According to MACE-MPA-0 (machine-learned potential), the (100) surface of tetragonal Ba6CaMg (space group I4/mmm, #139) (12.7 Å film) has a surface energy of 0.26 J m-2. According to DFT-PBEsol, the (100) surface of Hf4GeSi (space group I422) (13.1 Å film) has a surface energy of 2.72 J m-2. At the HISS level, the (111) surface of BaBi3 (space group Pm-3m) (11.7 Å film) (remark: doubtful: it includes the strain energy of another functional's geometry) shows a surface energy of 0.29 J m-2. At the DFT-PBEsol level, the (100) surface of tetragonal Ir2PdSi2 (space group P4/mbm, #127) (7.0 Å film) shows a surface energy of 2.33 J m-2.